Simulation summary

| crystal | symmetry | system | experimental value | theory | remark | specific surface energy [J/m^2] |
|---|---|---|---|---|---|---|
| rock-salt CaO | Fm-3m, no. 225 | (110) slab, 3.4 Å film | CaO (Fm-3m): mean surface energy = 1.31 J/m² (296 K, total surface energy, heat of solution) | PBE+D3(BJ) | doubtful: it includes the strain energy of another functional's geometry | 1.46 |